DFT results

With HSE06, we obtain for a neutral native gallium interstitial (Gaᵢ) in Ga₄W (space group #229) (25-atom simulation cell) a theoretical gap between filled and empty levels of 0.000 eV.
With LDA, we obtain for a sheet of BiInTe3 (space group P21/m) (1 layer) an ionization energy of 5.35 eV.
With GAM, we obtain for Cu₂Pt₃Ni₃Fe₄ (space group #139) (remark: doubtful: it includes the strain energy of another functional's geometry) an energy of formation of -0.10 eV/atom.
With r²SCAN, we obtain for the (0001) facet of W₂Ta₅ (space group #166) (19.5-Å-thick slab) a density of states within about 0.2 eV of the Fermi level of 1.027 states/eV per atom.
With MEAM (force field), we obtain for the (100) facet of Co₃Mn (space group #139) (8.6-Å-thick slab) a surface energy of 1.97 J/m2.
With LDA, we obtain for AlRh₃Ca₂Si₄ (space group #115) a density of states within about 0.4 eV of the Fermi level of 0.509 states/eV per atom.
Calculations on Zn₄SSe₂Te (space group #160) with PBEsol yield a volume of 22.9 Å³/atom.
Calculations on Sc substituting for Ni in NiO (space group R-3m) (1 in 14) with HSE06 (remark: doubtful: it includes the strain energy of another functional's geometry) yield a substitution energy of -2.46 eV.